DFT results

Zr4Ir7Ge6 (space group No. 229) | r2SCAN meta-GGA | density 12.99 g/cm³ | energy above competing phases -54 meV/atom | cohesive energy 6.47 eV/atom | states at Fermi level 0.20 per eV per atom
Be7FeAl8Si8N24 (space group No. 1) | r2SCAN meta-GGA | density 3.37 g/cm³ | energy above competing phases 59 meV/atom | cohesive energy 5.79 eV/atom
Zr3Ge2 (space group No. 127) | r2SCAN meta-GGA | density 7.14 g/cm³ | energy above competing phases -4 meV/atom | cohesive energy 5.85 eV/atom | states at Fermi level 0.76 per eV per atom
Mg3Fe4V6O24 (space group No. 2) | r2SCAN meta-GGA | density 3.56 g/cm³ | energy above competing phases 7 meV/atom | cohesive energy 5.65 eV/atom